Within derived from the RPA on a second structure type (on r2SCAN's orbitals), RuNbSb half-Heusler is found to have an unsigned energy difference vs. the ZrBeSi-type structure (RPA) of 282 meV/atom. the (100) cubic Ni24Fe3Ge5 surface (Pm-3m) was studied in r2SCAN, where its surface energy equals 2.3 J/m². tetragonal GaIr2NiMn4 (I-4m2) was studied in r2SCAN, where its mass per unit volume equals 11.35 g cm⁻³, its ΔE vs. competing phases equals 27 meV/atom, its crystal binding energy relative to isolated atoms equals 4.72 eV atom⁻¹ and its DOS(EF) equals 0.42 per eV per atom. Within r2SCAN, hexagonal Cd3Ti4B6 (P-6m2) is found to have a net spin moment of 0.0 μB/atom. orthorhombic GaTi4B6 (Pmmm) was studied in r2SCAN, where its G equals 168.5 GPa and its E-modulus equals 398 GPa. orthorhombic WHfBaO6 (Pna21) was studied in r2SCAN, where its enthalpy of formation equals -3.1 eV atom⁻¹. Within r2SCAN+U, orthorhombic Fe11O16 (Imma) is found to have a maximum on-site magnetic moment of 3.96 μB, a saturation magnetization of 0.00 T and an energy by which FM order is favored over the best competing order of -254 meV per magnetic atom. Within PBEsol, cubic dirhodium phosphide (Fm-3m) is found to have a net spin moment of 0.0 μB/atom. Within r2SCAN+rVV10, triclinic PtBiO4 (P1) is found to have an enthalpy of formation of -0.9 eV atom⁻¹. Within HSE06, K3Hg(NO2)4(NO3) (Pnma) is found to have a calculated minimum direct band gap of 4.22 eV. Within r2SCAN, tetragonal MgBaSbBr (P4/nmm) is found to have an enthalpy of formation of -1.5 eV atom⁻¹. Within r2SCAN+U, monoclinic CrIn2O3 (P21/c) is found to have a V/N of 15 Å³ per atom. cubic InLa2Li (Fm-3m) was studied in r2SCAN, where its calculated Eg equals 0.0 eV. monoclinic Ti8Ni2CaNaN12 (C2/m) was studied in r2SCAN, where its enthalpy of formation equals -1.4 eV atom⁻¹. Within r2SCAN, hexagonal Zr2SrO5 (P-62m) is found to have a net spin moment of 0.0 μB/atom. Within r2SCAN, the (111) cubic titanium nitride surface (F-43m) is found to have a surface energy of 1.6 J/m². Within r2SCAN, orthorhombic SnMnIr2 (Cmmm) is found to have a mass per unit volume of 14.93 g cm⁻³, a ΔE vs. competing phases of 109 meV/atom, a crystal binding energy relative to isolated atoms of 5.44 eV atom⁻¹ and a DOS(EF) of 0.34 per eV per atom. Within r2SCAN+U, orthorhombic VHfAg2O5 (Pna21) is found to have a maximum on-site magnetic moment of 0.69 μB, a saturation magnetization of 0.00 T and an energy by which FM order is favored over the best competing order of -3 meV per magnetic atom. Experiment gives TiO2 (phase not stated) an ionisation energy of 7.3 eV. Within r2SCAN, the (100) monoclinic titanium dioxide surface (C2/c) is found to have an ionization potential of 8.1 eV. Co3Pd5 (P4/mmm) was studied in PBEsol+DMFT at 600 K with a fixed double counting, where its magnetic-ion contribution to the states at the poorer edge of the DMFT gap (0 if there is no gap or a wide band sets it) equals 0.00 % and its mean long-time local moment on cobalt in dynamical mean-field theory equals 1.60 μB. Within r2SCAN, triclinic MoNa4Se5 (P1) is found to have an enthalpy of formation of -0.9 eV atom⁻¹. Within r2SCAN+rVV10, tetragonal AlInSe2 (I4/mcm) is found to have a mass per unit volume of 4.96 g cm⁻³, a crystal binding energy relative to isolated atoms of 3.78 eV atom⁻¹ and a DOS(EF) of 0.053 per eV per atom. orthorhombic NiAl3O8H4 (Pmn21) was studied in r2SCAN+U, where its net spin moment equals 0.1 μB/atom. monoclinic IrNbAlTe5 (P21/m) was studied in r2SCAN+rVV10 (remark: the magnetic order is undecided), where its maximum on-site magnetic moment equals 0.05 μB, its saturation magnetization equals 0.00 T, its absolute spin polarisation at the Fermi level equals 4 % and its energy by which FM order is favored over the best competing order equals 1 meV per magnetic atom. Ag2IrGa (P2/m) (no spin) was studied in r2SCAN, where its mass per unit volume equals 12.76 g cm⁻³, its crystal binding energy relative to isolated atoms equals 4.08 eV atom⁻¹ and its DOS(EF) equals 0.238 per eV per atom. Within r2SCAN+rVV10, hexagonal Rb3S2F (P63/m) is found to have a mass per unit volume of 3.26 g cm⁻³, a ΔE vs. competing phases of 11 meV/atom and a crystal binding energy relative to isolated atoms of 3.29 eV atom⁻¹. hexagonal PtPrSi (P-6m2) (spin-paired calculation) was studied in r2SCAN, where its mass per unit volume equals 9.21 g cm⁻³ and its DOS(EF) equals 0.644 per eV per atom. Within r2SCAN+rVV10, rhombohedral zinc tin antimonide (R3m) is found to have an enthalpy of formation of -0.1 eV atom⁻¹. hexagonal IrCr (P-6m2) was studied in r2SCAN, where its net spin moment equals 0.0 μB/atom. Within r2SCAN+U, tetragonal TaNiO4 (I41md) is found to have a G of 91 GPa and an E-modulus of 235 GPa. CoFe3In4O12 (P21/m) was studied in r2SCAN+U, where its mass per unit volume equals 6.20 g cm⁻³ and its ΔE vs. competing phases equals 33 meV/atom. Within HSE06, rhombohedral Ir2Si3Te3 (R-3) is found to have a calculated minimum direct band gap of 1.75 eV.